Relaxed structures from a DFT study of interstitial C at the 1/2⟨111⟩ edge dislocation in Nb (Im-3m)

They can include metastable forms and reference structures, such as a clean host or a free molecule. Learned potentials proposed many of the starting structures, and made any amorphous part.

The defect in the dipole's cell (CNb414), relaxed in PBEsol with the first 228 atoms held:
415
Lattice="32.6508 0 0 0.5205 27.8185 -2.6723 0 0 8.0168" pbc="T T T"
Nb 3.41 17.716 -1.375
Nb 6.192 17.789 -1.361
Nb 11.879 22.409 -1.353
Nb 11.954 26.943 -1.353
Nb 9.033 27.004 -1.351
Nb 8.995 17.804 -1.336
Nb 11.789 17.762 -1.32
Nb 3.279 22.367 -1.34
Nb 6.155 22.422 -1.344
Nb 9.017 22.437 -1.348
Nb 3.171 26.859 -1.346
Nb 6.121 26.969 -1.348
Nb 3.302 5.685 -0.053
Nb 6.39 5.885 -0.086
Nb 0.581 1.146 -0.026
Nb 3.584 1.307 -0.032
Nb 12.477 1.31 0.004
Nb 6.557 1.438 -0.029
Nb 9.505 1.443 -0.002
Nb 30.104 5.469 -0.021
Nb 0.351 5.561 -0.037
Nb 15.724 5.557 0.021
Nb 12.765 5.692 0.037
Nb 21.573 10.046 -0.038
Nb 24.371 10.016 -0.019
Nb 27.172 10.042 0.006
Nb 18.805 10.137 -0.041
Nb 29.946 10.129 0.016
Nb 16.091 10.279 -0.03
Nb 32.67 10.267 0.012
Nb 2.693 10.448 0
Nb 13.425 10.468 -0.014
Nb 5.356 10.669 -0.003
Nb 10.761 10.688 -0.009
Nb 8.059 10.792 -0.005
Nb 32.517 15.11 -0.025
Nb 2.559 15.285 -0.034
Nb 13.566 15.306 0.016
Nb 5.293 15.411 -0.029
Nb 10.831 15.423 0.014
Nb 8.061 15.461 -0.008
Nb 2.405 20.04 -0.023
Nb 5.227 20.105 -0.019
Nb 8.063 20.132 -0.009
Nb 10.899 20.116 -0.001
Nb 5.172 24.683 -0.001
Nb 8.065 24.728 -0.011
Nb 10.952 24.707 -0.021
Nb 9.659 5.895 0.06
Nb 4.67 8.166 1.25
Nb 7.227 8.385 1.241
Nb 32.135 3.3 1.299
Nb 2.482 3.455 1.286
Nb 5.515 3.633 1.29
Nb 8.533 3.694 1.328
Nb 20.587 7.726 1.312
Nb 23.418 7.691 1.316
Nb 26.255 7.699 1.328
Nb 29.085 7.746 1.334
Nb 17.778 7.8 1.318
Nb 31.895 7.833 1.331
Nb 15.009 7.916 1.344
Nb 2.006 7.959 1.305
Nb 28.975 12.471 1.346
Nb 17.977 12.588 1.302
Nb 31.684 12.628 1.341
Nb 1.711 12.812 1.332
Nb 15.299 12.77 1.318
Nb 4.395 12.996 1.317
Nb 12.624 12.958 1.338
Nb 7.131 13.103 1.322
Nb 9.905 13.091 1.343
Nb 1.579 17.634 1.296
Nb 4.333 17.747 1.3
Nb 7.125 17.8 1.319
Nb 9.928 17.796 1.343
Nb 4.239 22.39 1.33
Nb 7.11 22.431 1.327
Nb 9.97 22.432 1.323
Nb 4.16 26.903 1.324
Nb 12.938 26.906 1.319
Nb 7.095 26.991 1.324
Nb 10.002 26.994 1.32
Nb 14.587 3.4 1.363
Nb 11.556 3.588 1.361
Nb 12.324 8.103 1.392
Nb 9.76 8.363 1.449
Nb 12.713 17.734 1.354
Nb 1.583 1.199 2.643
Nb 4.579 1.356 2.639
Nb 7.54 1.46 2.65
Nb 31.067 5.497 2.647
Nb 1.327 5.598 2.631
Nb 4.307 5.744 2.611
Nb 7.445 5.911 2.619
Nb 22.504 10.029 2.639
Nb 19.723 10.1 2.63
Nb 16.988 10.227 2.637
Nb 0.761 15.171 2.644
Nb 3.465 15.334 2.638
Nb 6.213 15.436 2.649
Nb 3.344 20.066 2.65
Nb 11.918 24.685 2.648
Nb 13.477 1.254 2.675
Nb 10.491 1.409 2.674
Nb 28.182 5.424 2.655
Nb 16.697 5.521 2.687
Nb 13.761 5.641 2.702
Nb 10.708 5.841 2.738
Nb 25.306 10.019 2.662
Nb 28.101 10.064 2.683
Nb 30.86 10.171 2.688
Nb 0.913 10.322 2.68
Nb 14.311 10.4 2.653
Nb 3.578 10.52 2.668
Nb 11.655 10.622 2.663
Nb 6.257 10.727 2.669
Nb 8.96 10.781 2.669
Nb 14.467 15.253 2.684
Nb 11.748 15.392 2.689
Nb 8.987 15.458 2.673
Nb 6.172 20.118 2.656
Nb 9.008 20.131 2.667
Nb 11.842 20.102 2.672
Nb 3.228 24.626 2.676
Nb 6.139 24.705 2.668
Nb 9.026 24.729 2.659
Nb 5.519 8.267 3.889
Nb 0.478 3.348 3.967
Nb 3.492 3.516 3.958
Nb 12.568 3.525 4.036
Nb 6.523 3.672 3.973
Nb 9.539 3.677 4.014
Nb 21.529 7.71 3.985
Nb 24.364 7.689 3.992
Nb 27.2 7.711 4.003
Nb 18.711 7.77 3.987
Nb 30.025 7.771 4.008
Nb 0.172 7.871 3.996
Nb 15.926 7.873 4.006
Nb 2.905 8.016 3.965
Nb 13.208 8.029 4.043
Nb 8.07 8.384 3.988
Nb 18.876 12.534 3.97
Nb 29.883 12.518 4.019
Nb 16.19 12.708 3.986
Nb 32.579 12.689 4.011
Nb 2.602 12.876 4
Nb 13.518 12.897 4.004
Nb 5.299 13.046 3.986
Nb 8.057 13.111 4.001
Nb 10.819 13.059 4.019
Nb 2.492 17.678 3.969
Nb 13.632 17.699 4.026
Nb 5.261 17.772 3.977
Nb 8.06 17.805 4
Nb 10.86 17.782 4.021
Nb 5.198 22.408 4.001
Nb 8.063 22.436 3.999
Nb 10.923 22.423 3.994
Nb 2.176 26.812 4.002
Nb 5.144 26.94 3.997
Nb 8.065 27.003 3.995
Nb 10.976 26.972 3.992
Nb 10.613 8.295 4.126
Nb 2.585 1.254 5.315
Nb 5.571 1.402 5.312
Nb 11.483 1.362 5.349
Nb 8.523 1.462 5.334
Nb 29.142 5.445 5.326
Nb 32.032 5.528 5.313
Nb 2.31 5.639 5.299
Nb 5.342 5.82 5.266
Nb 23.437 10.02 5.318
Nb 26.24 10.027 5.343
Nb 20.645 10.069 5.304
Nb 17.893 10.18 5.306
Nb 15.199 10.337 5.321
Nb 1.804 10.383 5.349
Nb 12.541 10.544 5.335
Nb 4.464 10.599 5.34
Nb 9.86 10.743 5.339
Nb 7.158 10.771 5.339
Nb 1.658 15.23 5.313
Nb 4.376 15.377 5.312
Nb 7.136 15.454 5.328
Nb 4.285 20.088 5.324
Nb 7.117 20.128 5.332
Nb 9.954 20.126 5.343
Nb 12.782 20.083 5.344
Nb 4.203 24.656 5.346
Nb 7.102 24.72 5.337
Nb 9.988 24.722 5.328
Nb 17.661 5.49 5.352
Nb 14.746 5.596 5.37
Nb 11.752 5.76 5.393
Nb 8.58 5.912 5.356
Nb 29.026 10.093 5.359
Nb 31.768 10.217 5.36
Nb 15.363 15.196 5.351
Nb 9.91 15.445 5.353
Nb 12.66 15.353 5.362
Nb 1.477 3.4 6.634
Nb 4.504 3.579 6.631
Nb 3.794 8.084 6.621
Nb 6.368 8.347 6.551
Nb 13.58 3.459 6.709
Nb 10.547 3.64 6.699
Nb 7.53 3.692 6.659
Nb 19.647 7.746 6.658
Nb 22.473 7.699 6.658
Nb 25.31 7.691 6.669
Nb 28.143 7.726 6.677
Nb 16.848 7.834 6.669
Nb 30.961 7.8 6.679
Nb 1.093 7.912 6.66
Nb 14.101 7.968 6.701
Nb 8.903 8.386 6.742
Nb 28.062 12.431 6.688
Nb 17.082 12.647 6.652
Nb 30.786 12.571 6.689
Nb 0.82 12.751 6.68
Nb 14.409 12.833 6.669
Nb 3.497 12.938 6.667
Nb 11.725 13.014 6.689
Nb 6.211 13.083 6.66
Nb 8.982 13.107 6.681
Nb 11.458 8.194 6.768
Nb 30.641 17.42 -1.36
Nb 0.67 17.588 -1.375
Nb 20.688 22.085 -1.416
Nb 17.69 22.235 -1.389
Nb 14.766 22.341 -1.371
Nb 20.888 26.537 -1.397
Nb 23.916 26.47 -1.404
Nb 17.907 26.651 -1.371
Nb 14.923 26.803 -1.359
Nb 25.276 17.006 -1.337
Nb 22.576 17.08 -1.346
Nb 27.984 17.194 -1.337
Nb 19.898 17.296 -1.342
Nb 17.239 17.506 -1.334
Nb 14.545 17.66 -1.321
Nb 27.088 21.976 -1.251
Nb 30.114 22.172 -1.311
Nb 33.042 22.281 -1.326
Nb 26.852 26.439 -1.343
Nb 29.826 26.557 -1.325
Nb 32.831 26.711 -1.333
Nb 23.896 21.943 -1.245
Nb 22.708 24.44 -0.171
Nb 21.82 19.542 -0.127
Nb 19.232 19.81 -0.055
Nb 19.813 24.334 -0.065
Nb 16.842 24.487 -0.054
Nb 24.36 0.841 -0.023
Nb 21.423 0.897 -0.019
Nb 27.28 0.877 -0.019
Nb 18.464 0.985 -0.007
Nb 30.236 0.995 -0.018
Nb 15.474 1.139 0.001
Nb 21.495 5.409 -0.012
Nb 24.363 5.39 -0.013
Nb 27.228 5.41 -0.017
Nb 18.618 5.47 -0.001
Nb 24.374 14.686 -0.016
Nb 27.144 14.747 0.007
Nb 21.614 14.771 -0.033
Nb 18.918 14.943 -0.017
Nb 29.848 14.922 -0.013
Nb 16.251 15.135 0.001
Nb 24.354 19.396 0.019
Nb 29.528 19.785 0.027
Nb 32.258 19.935 -0.01
Nb 16.512 19.968 -0.022
Nb 13.72 20.063 -0.003
Nb 28.913 24.301 0.031
Nb 31.932 24.46 0.026
Nb 2.25 24.591 0.009
Nb 13.87 24.622 -0.035
Nb 26.924 19.484 0.113
Nb 25.782 24.108 0.05
C 23.907 22.963 0.69
Nb 21.908 22.033 1.224
Nb 23.396 3.119 1.329
Nb 26.29 3.12 1.315
Nb 20.489 3.168 1.331
Nb 29.194 3.188 1.308
Nb 17.558 3.258 1.344
Nb 20.686 12.438 1.295
Nb 23.443 12.357 1.307
Nb 26.224 12.368 1.336
Nb 23.465 17.017 1.321
Nb 26.188 17.027 1.327
Nb 20.779 17.209 1.331
Nb 28.876 17.268 1.327
Nb 18.13 17.442 1.334
Nb 31.532 17.477 1.307
Nb 15.449 17.615 1.348
Nb 18.688 22.191 1.276
Nb 1.352 22.312 1.34
Nb 15.731 22.311 1.294
Nb 12.839 22.392 1.313
Nb 24.864 26.403 1.325
Nb 27.82 26.447 1.332
Nb 21.885 26.529 1.337
Nb 18.918 26.599 1.306
Nb 30.822 26.606 1.345
Nb 1.18 26.764 1.334
Nb 15.924 26.751 1.313
Nb 28.175 22.055 1.392
Nb 31.092 22.21 1.363
Nb 25.285 21.644 1.525
Nb 22.527 14.728 2.642
Nb 19.812 14.878 2.65
Nb 22.688 19.464 2.555
Nb 20.123 19.72 2.598
Nb 17.435 19.924 2.637
Nb 23.887 24.095 2.588
Nb 20.869 24.268 2.607
Nb 17.837 24.425 2.617
Nb 14.848 24.58 2.632
Nb 25.331 0.847 2.658
Nb 22.405 0.888 2.656
Nb 28.258 0.908 2.659
Nb 19.445 0.969 2.661
Nb 31.232 1.042 2.653
Nb 16.467 1.09 2.673
Nb 19.579 5.448 2.667
Nb 22.453 5.403 2.661
Nb 25.318 5.394 2.658
Nb 25.309 14.683 2.666
Nb 28.056 14.79 2.676
Nb 30.738 14.987 2.655
Nb 17.142 15.073 2.668
Nb 27.751 19.637 2.748
Nb 30.422 19.842 2.689
Nb 0.535 19.977 2.655
Nb 14.654 20.036 2.666
Nb 26.892 24.168 2.716
Nb 29.929 24.361 2.71
Nb 32.93 24.508 2.691
Nb 25.219 19.258 2.829
Nb 19.686 22.132 3.929
Nb 21.468 3.146 3.999
Nb 24.366 3.111 3.996
Nb 27.253 3.135 3.985
Nb 18.544 3.217 4.012
Nb 30.167 3.218 3.979
Nb 15.58 3.347 4.031
Nb 24.372 12.35 3.988
Nb 21.603 12.405 3.969
Nb 27.149 12.39 4.016
Nb 24.38 16.98 4.011
Nb 21.673 17.146 4.002
Nb 27.106 17.098 4.011
Nb 19.012 17.367 4.005
Nb 29.752 17.351 3.992
Nb 32.419 17.538 3.973
Nb 16.349 17.564 4.014
Nb 22.759 21.922 3.959
Nb 32.073 22.249 4.031
Nb 2.317 22.34 4.008
Nb 16.708 22.271 3.956
Nb 13.799 22.367 3.979
Nb 22.894 26.437 3.979
Nb 25.845 26.369 3.995
Nb 19.914 26.539 3.964
Nb 28.818 26.499 4.011
Nb 16.917 26.693 3.978
Nb 31.826 26.658 4.013
Nb 13.927 26.855 3.988
Nb 29.12 22.132 4.067
Nb 26.027 21.885 4.19
Nb 20.976 19.637 5.24
Nb 21.871 24.21 5.219
Nb 23.388 0.842 5.325
Nb 26.302 0.842 5.323
Nb 20.442 0.919 5.329
Nb 29.247 0.95 5.328
Nb 17.467 1.035 5.343
Nb 32.233 1.093 5.322
Nb 14.473 1.195 5.348
Nb 20.541 5.423 5.337
Nb 23.409 5.39 5.334
Nb 26.273 5.398 5.329
Nb 23.451 14.704 5.32
Nb 20.711 14.821 5.316
Nb 28.952 14.863 5.341
Nb 18.031 15.008 5.335
Nb 31.629 15.048 5.324
Nb 23.522 19.443 5.298
Nb 18.344 19.875 5.301
Nb 31.339 19.894 5.345
Nb 1.469 20.008 5.322
Nb 15.588 20.004 5.331
Nb 24.884 24.14 5.349
Nb 18.845 24.372 5.275
Nb 15.84 24.532 5.294
Nb 12.89 24.655 5.315
Nb 26.231 14.705 5.351
Nb 28.639 19.72 5.391
Nb 27.898 24.242 5.392
Nb 30.936 24.413 5.378
Nb 1.269 24.552 5.358
Nb 26.068 19.419 5.502
Nb 31.148 3.258 6.648
Nb 22.52 12.378 6.644
Nb 19.777 12.483 6.639
Nb 22.431 3.117 6.673
Nb 25.324 3.108 6.662
Nb 19.517 3.187 6.682
Nb 28.219 3.153 6.654
Nb 16.573 3.297 6.698
Nb 25.298 12.356 6.671

The defect in the dipole's cell (CNb414), relaxed in PBEsol with the first 226 atoms held:
415
Lattice="32.6508 0 0 0.5205 27.8185 -2.6723 0 0 8.0168" pbc="T T T"
Nb 6.192 17.789 -1.361
Nb 11.879 22.409 -1.353
Nb 14.924 26.809 -1.356
Nb 11.954 26.943 -1.353
Nb 9.033 27.004 -1.351
Nb 8.995 17.804 -1.336
Nb 11.789 17.762 -1.32
Nb 6.155 22.422 -1.344
Nb 9.017 22.437 -1.348
Nb 3.171 26.859 -1.346
Nb 6.121 26.969 -1.348
Nb 3.302 5.685 -0.053
Nb 6.39 5.885 -0.086
Nb 0.581 1.146 -0.026
Nb 15.481 1.141 0.003
Nb 3.584 1.307 -0.032
Nb 12.477 1.31 0.004
Nb 6.557 1.438 -0.029
Nb 9.505 1.443 -0.002
Nb 21.5 5.403 -0.008
Nb 24.36 5.384 -0.013
Nb 27.224 5.407 -0.016
Nb 18.624 5.462 0.002
Nb 30.104 5.469 -0.021
Nb 0.351 5.561 -0.037
Nb 15.724 5.557 0.021
Nb 12.765 5.692 0.037
Nb 18.805 10.137 -0.041
Nb 29.946 10.129 0.016
Nb 16.091 10.279 -0.03
Nb 32.67 10.267 0.012
Nb 2.693 10.448 0
Nb 13.425 10.468 -0.014
Nb 5.356 10.669 -0.003
Nb 10.761 10.688 -0.009
Nb 8.059 10.792 -0.005
Nb 13.566 15.306 0.016
Nb 5.293 15.411 -0.029
Nb 10.831 15.423 0.014
Nb 8.061 15.461 -0.008
Nb 5.227 20.105 -0.019
Nb 8.063 20.132 -0.009
Nb 10.899 20.116 -0.001
Nb 13.72 20.061 -0.001
Nb 13.863 24.626 -0.031
Nb 5.172 24.683 -0.001
Nb 8.065 24.728 -0.011
Nb 10.952 24.707 -0.021
Nb 9.659 5.895 0.06
Nb 4.67 8.166 1.25
Nb 7.227 8.385 1.241
Nb 17.57 3.249 1.349
Nb 32.135 3.3 1.299
Nb 2.482 3.455 1.286
Nb 5.515 3.633 1.29
Nb 8.533 3.694 1.328
Nb 20.587 7.726 1.312
Nb 23.418 7.691 1.316
Nb 26.255 7.699 1.328
Nb 29.085 7.746 1.334
Nb 17.778 7.8 1.318
Nb 31.895 7.833 1.331
Nb 15.009 7.916 1.344
Nb 2.006 7.959 1.305
Nb 1.711 12.812 1.332
Nb 15.299 12.77 1.318
Nb 4.395 12.996 1.317
Nb 12.624 12.958 1.338
Nb 7.131 13.103 1.322
Nb 9.905 13.091 1.343
Nb 4.333 17.747 1.3
Nb 7.125 17.8 1.319
Nb 9.928 17.796 1.343
Nb 4.239 22.39 1.33
Nb 7.11 22.431 1.327
Nb 9.97 22.432 1.323
Nb 12.837 22.391 1.317
Nb 4.16 26.903 1.324
Nb 12.938 26.906 1.319
Nb 7.095 26.991 1.324
Nb 10.002 26.994 1.32
Nb 14.587 3.4 1.363
Nb 11.556 3.588 1.361
Nb 12.324 8.103 1.392
Nb 9.76 8.363 1.449
Nb 12.713 17.734 1.354
Nb 1.583 1.199 2.643
Nb 4.579 1.356 2.639
Nb 7.54 1.46 2.65
Nb 31.067 5.497 2.647
Nb 1.327 5.598 2.631
Nb 4.307 5.744 2.611
Nb 7.445 5.911 2.619
Nb 19.723 10.1 2.63
Nb 16.988 10.227 2.637
Nb 3.465 15.334 2.638
Nb 6.213 15.436 2.649
Nb 11.918 24.685 2.648
Nb 16.484 1.085 2.673
Nb 13.477 1.254 2.675
Nb 10.491 1.409 2.674
Nb 19.585 5.438 2.669
Nb 22.454 5.392 2.662
Nb 25.314 5.388 2.658
Nb 28.182 5.424 2.655
Nb 16.697 5.521 2.687
Nb 13.761 5.641 2.702
Nb 10.708 5.841 2.738
Nb 30.86 10.171 2.688
Nb 0.913 10.322 2.68
Nb 14.311 10.4 2.653
Nb 3.578 10.52 2.668
Nb 11.655 10.622 2.663
Nb 6.257 10.727 2.669
Nb 8.96 10.781 2.669
Nb 14.467 15.253 2.684
Nb 11.748 15.392 2.689
Nb 8.987 15.458 2.673
Nb 6.172 20.118 2.656
Nb 9.008 20.131 2.667
Nb 11.842 20.102 2.672
Nb 6.139 24.705 2.668
Nb 9.026 24.729 2.659
Nb 5.519 8.267 3.889
Nb 18.552 3.208 4.018
Nb 30.165 3.218 3.98
Nb 0.478 3.348 3.967
Nb 15.587 3.345 4.031
Nb 3.492 3.516 3.958
Nb 12.568 3.525 4.036
Nb 6.523 3.672 3.973
Nb 9.539 3.677 4.014
Nb 21.529 7.71 3.985
Nb 24.364 7.689 3.992
Nb 27.2 7.711 4.003
Nb 18.711 7.77 3.987
Nb 30.025 7.771 4.008
Nb 0.172 7.871 3.996
Nb 15.926 7.873 4.006
Nb 2.905 8.016 3.965
Nb 13.208 8.029 4.043
Nb 8.07 8.384 3.988
Nb 16.19 12.708 3.986
Nb 2.602 12.876 4
Nb 13.518 12.897 4.004
Nb 5.299 13.046 3.986
Nb 8.057 13.111 4.001
Nb 10.819 13.059 4.019
Nb 13.632 17.699 4.026
Nb 5.261 17.772 3.977
Nb 8.06 17.805 4
Nb 10.86 17.782 4.021
Nb 5.198 22.408 4.001
Nb 8.063 22.436 3.999
Nb 10.923 22.423 3.994
Nb 13.797 22.369 3.985
Nb 5.144 26.94 3.997
Nb 13.928 26.86 3.991
Nb 8.065 27.003 3.995
Nb 10.976 26.972 3.992
Nb 10.613 8.295 4.126
Nb 14.479 1.197 5.348
Nb 2.585 1.254 5.315
Nb 5.571 1.402 5.312
Nb 11.483 1.362 5.349
Nb 8.523 1.462 5.334
Nb 20.543 5.418 5.339
Nb 23.407 5.386 5.333
Nb 26.268 5.395 5.329
Nb 29.142 5.445 5.326
Nb 32.032 5.528 5.313
Nb 2.31 5.639 5.299
Nb 5.342 5.82 5.266
Nb 20.645 10.069 5.304
Nb 17.893 10.18 5.306
Nb 15.199 10.337 5.321
Nb 1.804 10.383 5.349
Nb 12.541 10.544 5.335
Nb 4.464 10.599 5.34
Nb 9.86 10.743 5.339
Nb 7.158 10.771 5.339
Nb 4.376 15.377 5.312
Nb 7.136 15.454 5.328
Nb 4.285 20.088 5.324
Nb 7.117 20.128 5.332
Nb 9.954 20.126 5.343
Nb 12.782 20.083 5.344
Nb 4.203 24.656 5.346
Nb 7.102 24.72 5.337
Nb 9.988 24.722 5.328
Nb 12.888 24.658 5.317
Nb 17.661 5.49 5.352
Nb 14.746 5.596 5.37
Nb 11.752 5.76 5.393
Nb 8.58 5.912 5.356
Nb 31.768 10.217 5.36
Nb 15.363 15.196 5.351
Nb 9.91 15.445 5.353
Nb 12.66 15.353 5.362
Nb 31.147 3.257 6.648
Nb 1.477 3.4 6.634
Nb 4.504 3.579 6.631
Nb 3.794 8.084 6.621
Nb 6.368 8.347 6.551
Nb 19.529 3.174 6.687
Nb 16.581 3.294 6.699
Nb 13.58 3.459 6.709
Nb 10.547 3.64 6.699
Nb 7.53 3.692 6.659
Nb 19.647 7.746 6.658
Nb 22.473 7.699 6.658
Nb 25.31 7.691 6.669
Nb 28.143 7.726 6.677
Nb 16.848 7.834 6.669
Nb 30.961 7.8 6.679
Nb 1.093 7.912 6.66
Nb 14.101 7.968 6.701
Nb 8.903 8.386 6.742
Nb 17.082 12.647 6.652
Nb 0.82 12.751 6.68
Nb 14.409 12.833 6.669
Nb 3.497 12.938 6.667
Nb 11.725 13.014 6.689
Nb 6.211 13.083 6.66
Nb 8.982 13.107 6.681
Nb 11.458 8.194 6.768
Nb 25.319 16.992 -1.39
Nb 28.056 17.064 -1.385
Nb 22.619 17.177 -1.378
Nb 19.964 17.358 -1.351
Nb 30.717 17.362 -1.37
Nb 0.713 17.58 -1.379
Nb 3.422 17.719 -1.377
Nb 23.564 22.048 -1.39
Nb 20.507 22.138 -1.384
Nb 17.624 22.234 -1.371
Nb 14.751 22.33 -1.361
Nb 23.875 26.417 -1.354
Nb 20.891 26.527 -1.368
Nb 17.898 26.665 -1.362
Nb 17.28 17.514 -1.334
Nb 14.554 17.655 -1.321
Nb 30.052 22.144 -1.305
Nb 33.018 22.296 -1.323
Nb 3.274 22.381 -1.339
Nb 26.827 26.375 -1.332
Nb 29.792 26.514 -1.33
Nb 32.804 26.698 -1.333
Nb 26.893 21.869 -1.241
Nb 24.592 19.51 -0.215
Nb 24.353 14.713 -0.054
Nb 21.979 19.694 -0.102
Nb 24.369 0.829 -0.01
Nb 21.438 0.887 -0.013
Nb 27.277 0.855 -0.015
Nb 18.471 0.997 -0.01
Nb 30.224 0.972 -0.019
Nb 21.563 10.049 -0.039
Nb 24.356 10.014 -0.029
Nb 27.162 10.036 0.001
Nb 27.132 14.711 -0.02
Nb 21.63 14.825 -0.038
Nb 29.873 14.873 -0.008
Nb 18.949 14.977 -0.015
Nb 16.271 15.145 0.001
Nb 32.549 15.093 -0.026
Nb 2.573 15.28 -0.035
Nb 27.122 19.361 0.019
Nb 29.624 19.731 0.042
Nb 19.283 19.835 -0.03
Nb 16.521 19.949 -0.009
Nb 32.297 19.939 -0.007
Nb 2.416 20.058 -0.024
Nb 25.802 24.149 0.032
Nb 28.825 24.219 0.035
Nb 22.76 24.269 0.004
Nb 19.752 24.372 -0.045
Nb 31.881 24.436 0.024
Nb 16.785 24.505 -0.035
Nb 2.235 24.594 0.011
Nb 23.405 3.104 1.328
Nb 26.293 3.108 1.32
Nb 20.503 3.155 1.335
Nb 29.192 3.178 1.306
Nb 23.427 12.372 1.293
Nb 26.199 12.36 1.318
Nb 28.969 12.446 1.347
Nb 20.684 12.46 1.295
Nb 17.98 12.6 1.306
Nb 31.69 12.616 1.347
Nb 26.218 17.014 1.273
Nb 23.519 17.13 1.276
Nb 28.942 17.181 1.293
Nb 20.856 17.302 1.309
Nb 31.595 17.448 1.299
Nb 18.18 17.465 1.331
Nb 1.606 17.636 1.291
Nb 15.468 17.61 1.348
Nb 24.596 21.96 1.314
Nb 21.538 22.097 1.282
Nb 18.594 22.2 1.297
Nb 1.345 22.331 1.344
Nb 15.707 22.298 1.309
Nb 24.861 26.394 1.331
Nb 27.81 26.403 1.34
Nb 21.888 26.485 1.309
Nb 18.892 26.618 1.31
Nb 30.793 26.576 1.343
Nb 1.156 26.752 1.335
Nb 15.903 26.765 1.314
Nb 27.912 21.953 1.432
Nb 31.037 22.203 1.359
Nb 25.419 19.423 2.526
Nb 22.855 19.611 2.516
Nb 31.221 1.028 2.65
Nb 22.492 10.029 2.633
Nb 25.29 10.012 2.65
Nb 25.267 14.694 2.624
Nb 22.526 14.768 2.624
Nb 0.788 15.157 2.642
Nb 20.19 19.787 2.619
Nb 3.35 20.078 2.649
Nb 20.755 24.325 2.627
Nb 17.766 24.463 2.631
Nb 14.827 24.59 2.641
Nb 25.339 0.833 2.658
Nb 22.42 0.862 2.658
Nb 28.254 0.884 2.655
Nb 19.462 0.958 2.661
Nb 28.093 10.057 2.681
Nb 28.056 14.747 2.659
Nb 19.842 14.917 2.652
Nb 30.772 14.951 2.656
Nb 17.165 15.089 2.668
Nb 27.952 19.485 2.726
Nb 30.509 19.808 2.687
Nb 17.444 19.911 2.653
Nb 0.565 19.989 2.657
Nb 14.656 20.021 2.67
Nb 26.803 24.146 2.693
Nb 23.787 24.168 2.659
Nb 29.845 24.289 2.702
Nb 32.89 24.495 2.691
Nb 3.221 24.629 2.679
Nb 24.4 17.024 3.93
Nb 27.132 16.979 3.919
Nb 22.507 22.043 3.94
Nb 21.472 3.132 4.005
Nb 24.368 3.099 3.999
Nb 27.257 3.126 3.987
Nb 21.59 12.417 3.965
Nb 24.344 12.351 3.973
Nb 27.127 12.372 4.004
Nb 18.877 12.546 3.975
Nb 29.886 12.495 4.023
Nb 32.588 12.677 4.014
Nb 21.733 17.233 3.968
Nb 29.835 17.268 3.966
Nb 19.07 17.407 3.996
Nb 32.476 17.518 3.967
Nb 16.377 17.562 4.015
Nb 2.509 17.682 3.966
Nb 19.559 22.167 3.958
Nb 16.671 22.266 3.974
Nb 32.036 22.253 4.02
Nb 2.313 22.358 4.01
Nb 22.881 26.44 3.984
Nb 25.845 26.366 4.006
Nb 28.795 26.453 4.017
Nb 19.889 26.572 3.981
Nb 31.796 26.635 4.014
Nb 16.9 26.715 3.984
Nb 2.161 26.808 4.004
Nb 25.656 21.863 4.071
Nb 28.998 22.049 4.05
Nb 23.662 19.477 5.134
Nb 26.303 19.218 5.248
Nb 23.398 0.84 5.334
Nb 26.309 0.839 5.33
Nb 20.453 0.915 5.333
Nb 29.235 0.925 5.327
Nb 17.471 1.046 5.34
Nb 32.22 1.083 5.32
Nb 23.424 10.016 5.31
Nb 26.226 10.019 5.334
Nb 23.432 14.726 5.296
Nb 26.202 14.679 5.31
Nb 28.975 14.798 5.337
Nb 20.733 14.863 5.32
Nb 18.055 15.028 5.336
Nb 31.663 15.019 5.323
Nb 1.677 15.221 5.312
Nb 21.056 19.74 5.273
Nb 18.368 19.874 5.318
Nb 31.396 19.876 5.347
Nb 1.485 20.029 5.327
Nb 15.589 19.984 5.338
Nb 24.793 24.182 5.337
Nb 21.757 24.272 5.308
Nb 18.757 24.421 5.297
Nb 15.805 24.547 5.311
Nb 29.022 10.082 5.359
Nb 28.808 19.599 5.406
Nb 27.81 24.16 5.368
Nb 30.863 24.366 5.369
Nb 1.239 24.549 5.359
C 25.167 20.82 6.011
Nb 22.506 12.392 6.637
Nb 19.777 12.5 6.644
Nb 22.439 3.112 6.674
Nb 25.33 3.099 6.669
Nb 28.221 3.148 6.654
Nb 25.275 12.35 6.651
Nb 28.053 12.402 6.685
Nb 30.79 12.552 6.695
